LiAlO2 (P41212), (001) surface, 14.1 Å film by GGA-PBEsol => ionization potential 6.34 eV